Computed values

HSE run on monoclinic HfO2 (space group P21/c), In on Hf's site next to interstitial H, in its lowest form at each charge (remark: not checked against measurements) finished: change in formation energy at a hydrostatic volume change of -1.5% (charge 0) = 74 meV, change in formation energy at a hydrostatic volume change of +1.5% (charge 0) = -83 meV, change in formation energy at -2% biaxial strain in the (001) plane (charge 0) = 169 meV, change in formation energy at +2% biaxial strain in the (001) plane (charge 0) = -166 meV, change in formation energy at -1% strain under uniaxial stress along [100] (charge 0) = 32 meV, change in formation energy at +1% strain under uniaxial stress along [100] (charge 0) = -37 meV